Task: estimate the r²SCAN molecular dynamics result for the recoil ejection of Cu from the surface of initially clean Cu(111) with 6.1 O atoms added per nm² (kick along the outward normal to the Cu atom, which has 9 Cu-Cu and 1 Cu-O bonds to the surface and lies 1.13 Å below the highest atom, 0.66 nm² cell at 0 K, one trajectory after a recoil of 7.139 eV).
Answer: atomic-sphere magnetic moment of the Cu at t = 98.34 fs 0.00 Bohr magnetons, atomic-sphere magnetic moment of the Cu at t = 122.34 fs 0.00 Bohr magnetons and atomic-sphere magnetic moment of the Cu at t = 158.34 fs 0.35 Bohr magnetons